{"formula": "Cu2PSe4", "sg": "I-42m", "case": "(101) surface, 9.7 Å film", "xc": "r2SCAN+SOC", "remark": "doubtful: it includes the strain energy of another functional's geometry", "surface energy per unit area [J/m^2]": 0.26}
{"formula": "Sc4TiN5", "sg": "I4/mmm", "case": "(110) surface, 4.4 Å film", "xc": "DFT (PBEsol)", "surface energy per unit area [J/m^2]": 1.38}
{"formula": "cubic titanium(IV) selenide(001) surface", "sg": "Fd-3m", "case": "12.6-Å-thick slab", "xc": "vdW-DF3-opt2", "surface energy per unit area [J/m^2]": 0.55}
{"formula": "Ti2RuAu", "sg": "P4/mmm", "case": "(110) surface, 10.7 Å film", "xc": "PET-OMat-S (machine-learned potential)", "surface energy per unit area [J/m^2]": 1.63}
{"formula": "tetragonal sodium tetrathioantimonate(001) surface", "sg": "P-421c", "case": "10.8-Å-thick slab", "xc": "hybrid DFT (HSE06)", "surface energy per unit area [J/m^2]": 0.23}
{"formula": "trigonal NiAgCu2Al6(11-20) surface", "sg": "P3m1", "case": "8.3-Å-thick slab", "xc": "DFT (PBEsol)", "surface energy per unit area [J/m^2]": 1.21}
{"formula": "cubic Mg2Sc6N(111) surface", "sg": "Fm-3m", "case": "20.9-Å-thick slab", "xc": "MACE-MPA-0 (machine-learned potential)", "surface energy per unit area [J/m^2]": 1.07}
{"formula": "trigonal Ba2CdZnO2S2(11-20) surface", "sg": "P3m1", "case": "10.2-Å-thick slab", "xc": "DFT (PBEsol)", "surface energy per unit area [J/m^2]": 0.50}
{"formula": "hexagonal Ti6ZnAs2(10-10) surface", "sg": "P-62m", "case": "17.8-Å-thick slab", "xc": "hybrid DFT (HSE06)", "remark": "doubtful: it includes the strain energy of another functional's geometry", "surface energy per unit area [J/m^2]": 2.11}
{"formula": "trigonal Mo2CoNi2Si4(11-20) surface", "sg": "P-3m1", "case": "3.8-Å-thick slab", "xc": "HSEsol", "remark": "doubtful: it includes the strain energy of another functional's geometry", "surface energy per unit area [J/m^2]": 1.96}
{"formula": "tetragonal Lu2Cu2In(100) surface", "sg": "P4/mbm", "case": "7.2-Å-thick slab", "xc": "r2SCAN+D3(BJ)-ATM", "remark": "doubtful: it includes the strain energy of another functional's geometry", "surface energy per unit area [J/m^2]": 1.66}
{"formula": "monoclinic Ta3Nb2VC6(010) surface", "sg": "C2/m", "case": "4.7-Å-thick slab", "xc": "BEEF-vdW", "remark": "doubtful: it includes the strain energy of another functional's geometry", "surface energy per unit area [J/m^2]": 3.40}
{"formula": "hexagonal Mn3Ni(0001) surface", "sg": "P63/mmc", "case": "5.9-Å-thick slab", "xc": "DFT (PBEsol)", "remark": "doubtful", "surface energy per unit area [J/m^2]": 3.28}
{"formula": "tetragonal NbRu2Fe(110) surface", "sg": "P4/mmm", "case": "6.6-Å-thick slab", "xc": "hybrid DFT (HSE06)", "remark": "doubtful: it includes the strain energy of another functional's geometry", "surface energy per unit area [J/m^2]": 2.68}
{"formula": "tetragonal Sr2MnO3Cl(100) surface", "sg": "P4/nmm", "case": "9.6-Å-thick slab", "xc": "DFT (LDA)", "remark": "doubtful: it includes the strain energy of another functional's geometry", "surface energy per unit area [J/m^2]": 1.12}
{"formula": "CoNi5", "sg": "P4/mmm", "case": "(110) surface, 6.9 Å film", "xc": "PET-OMat-S (machine-learned potential)", "surface energy per unit area [J/m^2]": 2.47}